Calculated properties

rVV10 gives MnTaMoIr (space group P-43m) an incompressibility of 221 GPa. HSE06 gives RuCu2O2F4 (space group C2/m) a calculated band gap of 1.4 eV.